Calculated properties

At the PBE+D3(BJ) level, Ti2Cl3I3 (Pm) shows an atomic volume of 29 Å^3/atom.
According to PBE, CdPbTe2 (C2/m) (biaxially strained by -1% in the (001) plane) has an atomic volume of 31 Å^3/atom.